wurtzite BeO (space group P63mc)
functional: DFT (LDA)
highest phonon at Γ with LO-TO splitting: 1108 cm⁻¹
measured: zone-centre LO phonon = 32.7 THz